Computed values

IrO2 [P42/mnm], Zr substituting for Ir, 1 in 8
functional: r²SCAN
DOS within ~0.4 eV of EF: 0.444 states/eV per atom

Ag2Ba4O [P2_1/m, no. 11]
functional: r2SCAN+SOC
DOS within ~0.4 eV of EF: 0.717 states/eV per atom

VTi3C3N [R3m]
functional: GGA-PBEsol
DOS within ~0.4 eV of EF: 0.333 states/eV per atom

SnGa5Ti4 [P4/m, no. 83], substitutional Hg on the Ga site (next to 5 Ga, 1 Sn and 6 Ti), 1 in 15
functional: AM05
DOS within ~0.4 eV of EF: 0.582 states/eV per atom

Ni7Sc3P4 [C2/m, no. 12], neutral missing Ni atom (site 1 of 4), 28-atom cell
functional: rMS-RPBEl
DOS within ~0.4 eV of EF: 0.585 states/eV per atom

ordered SnS1.5Se0.25Te0.25 [P3m1, no. 156]
functional: r2SCAN+D3(BJ)
remark: doubtful
DOS within ~0.4 eV of EF: 0.123 states/eV per atom

Rb2KPdF6 [I4/m]
functional: HSE03
DOS within ~0.4 eV of EF: 0.279 states/eV per atom

InAg2MgBa [I-4m2, no. 119], substitutional Cs on the Ba site, 1 in 5
functional: GGA-PBEsol
DOS within ~0.4 eV of EF: 0.551 states/eV per atom

Zn2Ag2Ca3P4 [P-3m1, no. 164], substitutional Na on the Ca site (next to 3 Ag, 6 P and 3 Zn), 1 in 9
functional: vdW-DF-cx
DOS within ~0.4 eV of EF: 0.085 states/eV per atom

Hf3C2 [C2/m]
functional: SCAN+rVV10
DOS within ~0.4 eV of EF: 0.445 states/eV per atom

Cr5B6 [Cmmm, no. 65], substitutional Fe on the Cr site (site 2 of 3), 1 in 20
functional: MGGAC
remark: doubtful
DOS within ~0.4 eV of EF: 0.520 states/eV per atom
spin polarisation near the Fermi level: 9.39 %
total spin moment per cell: 11.8 μ_B
maximum spin magnetic moment on a single atom: 2.363 μ_B

OsRb2CsO4 [I-4m2, no. 119]
functional: r²SCAN
remark: doubtful: the cell's symmetry or starting geometry may have kept it from a lower structure
DOS within ~0.4 eV of EF: 0.353 states/eV per atom
spin polarisation near the Fermi level: 98.50 %

GaMgAu2Y4 [C2/m, no. 12]
functional: GGA-PBEsol
DOS within ~0.4 eV of EF: 0.930 states/eV per atom

Zn7Pd [Fm-3m, no. 225], substitutional In on the Zn site (next to 12 Zn), 1 in 28
functional: r2SCAN+SOC
DOS within ~0.4 eV of EF: 0.268 states/eV per atom

NiCo2HfSi5 [P3m1, no. 156]
functional: optB86b-vdW
DOS within ~0.4 eV of EF: 0.385 states/eV per atom

La2MnCo3As4 [P-4m2], P substituting for As (site 2 of 3), 1 in 16
functional: r²SCAN
remark: not the ground state; doubtful: the cells may differ in a second way, such as a distortion that only some of them made, so their differences needn't come from the stated change
DOS within ~0.4 eV of EF: 0.461 states/eV per atom
spin polarisation near the Fermi level: -20.79 %
maximum spin magnetic moment on a single atom: 3.998 μ_B